We ran DFT-LDA on an antiparallel bilayer of GaSe-type InS on ZrSe2 in AbC AccA stacking (sites lettered from the bottom, anions in capitals, strained to a common lattice) (remark: not checked against measurements) and found that its calculated E_gap is 0.40 eV.
We ran HSE06 on r2SCAN+rVV10 geometries on 1L MgCl₂ on 1L GaS in parallel orientation with AbbA BcA registry (stacking written from the bottom layer up, anion sites capitalized, lattice mismatch fully accommodated by strain) (remark: not checked against measurements) and found that its calculated E_gap is 3.21 eV.
When polar orthorhombic HfO₂ (space group 29) with cation-site La at 12.5% and compensating O vacancies on 3.12% of the O sublattice (lattice-matched to the polar phase's (001) plane under +2% biaxial strain, own minimum-energy orientation, cation disorder from a single Hf₂₈La₄O₆₂ SQS) is calculated with DFT (r2SCAN) (remark: not checked against measurements), the calculated E_gap (counting any defect levels) is 4.36 eV.
We ran HSE06 on r2SCAN+rVV10 geometries on non-polar orthorhombic (Pbcn) Hf0.75Zr0.25O2 with Sc on 12.5% of the cation sites and compensating vacancies on 3.12% of the O sites (stress-free, one quasi-random Hf21Zr7Sc4O62 cell) (remark: not checked against measurements) and found that its calculated E_gap (counting any defect levels) is 5.39 eV.
We ran HSE06 on r2SCAN+rVV10 geometries on polar orthorhombic (Pca21) HfO2 with Y on 6.25% of the cation sites and compensating vacancies on 1.56% of the O sites ((001) film at +2% biaxial strain, one quasi-random Hf30Y2O63 cell, lowest unconstrained path found for polarization reversal in 32 formula units) (remark: the saddle is unconfirmed) and found that its calculated E_gap (at the transition state) is 5.18 eV.
When zinc blende Al0.67Sc0.33N with Si on 8.33% of the cation sites and C on 8.33% of the anion sites (stress-free, one quasi-random Al28Sc16Si4C4N44 cell) is calculated with DFT (r2SCAN) (remark: the same calculation in HSE06 missed its lab check), the calculated E_gap (counting any defect levels) is 2.08 eV.
We ran HSE06 on r2SCAN+rVV10 geometries on polar orthorhombic (Pca21) ZrO2 with Be on 3.12% of the cation sites and compensating vacancies on 1.56% of the O sites ((111) film at 0% biaxial strain, one quasi-random Zr31BeO63 cell, lowest unconstrained path found for polarization reversal in 32 formula units) and found that its calculated E_gap (at the transition state) is 5.58 eV.
We ran HSE06 on r2SCAN+rVV10 geometries on polar orthorhombic (Pca21) Hf0.5Zr0.5O2 with Ba on 3.12% of the cation sites and compensating vacancies on 1.56% of the O sites ((111) film at +2% biaxial strain, one quasi-random Zr16Hf15BaO63 cell, uniform polarization reversal with the polar and spacer layers swapping roles) (remark: another path to the same state is lower) and found that its calculated E_gap (at the transition state) is 5.45 eV.
We ran r2SCAN+rVV10 on antipolar orthorhombic (Pbca) HfO2 with Se on 1.56% of the anion sites (relaxed lattice, Hf₃₂O₆₃Se simulation cell) (remark: not checked against measurements) and found that its calculated E_gap (counting any defect levels) is 3.55 eV.
When GaN in the NaCl (B1) structure containing 4.17% strontium and 4.17% zirconium on the metal sites (no applied stress, one SQS realization with cell contents Ga₄₄Sr₂Zr₂N₄₈) is calculated with r2SCAN+rVV10 (remark: the same calculation in HSE06 missed its lab check), the calculated E_gap (counting any defect levels) is 1.08 eV.
We ran HSE06 on r2SCAN+rVV10 geometries on polar orthorhombic Hf₀.₅Zr₀.₅O₂ (space group 29) with cation-site Sr at 6.25% and compensating O vacancies on 3.12% of the O sublattice ((001) film, biaxial strain ε = 0%, one quasi-random cation arrangement in a Hf₁₅Zr₁₅Sr₂O₆₂ cell) (remark: not checked against measurements) and found that its calculated E_gap (counting any defect levels) is 5.11 eV.
We ran hybrid DFT (HSE06) on monoclinic (P21/c) HfO2 with Y on 6.25% of the cation sites, Ce on 3.12% of the cation sites and compensating vacancies on 1.56% of the O sites (stress-free, one quasi-random Hf29Y2CeO63 cell) (remark: not checked against measurements) and found that its calculated E_gap (counting any defect levels) is 3.74 eV.